Formula & Space group & Method & Result \\
\hline
KCu4P2 & R-3m & a learned potential, quasi-harmonic to first order, on a structure that the potential relaxed and DFT didn't & α$_L$ (directional avg., 300 K, ML potential) 20.8 ppm/°C; mean Grüneisen constant at room temperature using a machine-learned force field 1.64; (∂P/∂T)_V at room temperature from a machine-learned interatomic potential 3.85 MPa/K; MLIP-predicted coefficient of thermal expansion α$_a$ at room temperature 16.3 ppm/°C; linear thermal expansion coefficient along the b axis at room temperature from a machine-learned potential 16.3 ppm/°C; axial thermal expansivity (1/c)(dc/dT) at room temperature from an ML potential 29.9 ppm/°C \\
LaNiAsN & #129 & a learned potential, quasi-harmonic to first order, on a structure that the potential relaxed and DFT didn't & α$_L$ (directional avg., 300 K, ML potential) 9.9 ppm/°C; average linear CTE (300–1000 K, MLIP) 10.6 ppm/°C; mean Grüneisen constant at room temperature using a machine-learned force field 1.78; (∂P/∂T)_V at room temperature from a machine-learned interatomic potential 4.15 MPa/K; MLIP-predicted coefficient of thermal expansion α$_a$ at room temperature 12.7 ppm/°C; linear thermal expansion coefficient along the b axis at room temperature from a machine-learned potential 12.7 ppm/°C \\
Zr$_5$Ir$_3$S & #193 & a learned potential, quasi-harmonic to first order, on a structure that the potential relaxed and DFT didn't & α$_L$ (directional avg., 300 K, ML potential) 9.1 ppm/°C; mean Grüneisen constant at room temperature using a machine-learned force field 2.17; (∂P/∂T)_V at room temperature from a machine-learned interatomic potential 4.67 MPa/K; MLIP-predicted coefficient of thermal expansion α$_a$ at room temperature 4.1 ppm/°C; linear thermal expansion coefficient along the b axis at room temperature from a machine-learned potential 4.1 ppm/°C; axial thermal expansivity (1/c)(dc/dT) at room temperature from an ML potential 19.0 ppm/°C \\
LaTcSi$_2$ & #63 & a learned potential, quasi-harmonic to first order, on a structure that the potential relaxed and DFT didn't & α$_L$ (directional avg., 300 K, ML potential) 8.2 ppm/°C; average linear CTE (300–1000 K, MLIP) 8.8 ppm/°C; mean Grüneisen constant at room temperature using a machine-learned force field 1.42; (∂P/∂T)_V at room temperature from a machine-learned interatomic potential 2.75 MPa/K; MLIP-predicted coefficient of thermal expansion α$_a$ at room temperature 5.8 ppm/°C; linear thermal expansion coefficient along the b axis at room temperature from a machine-learned potential 11.9 ppm/°C \\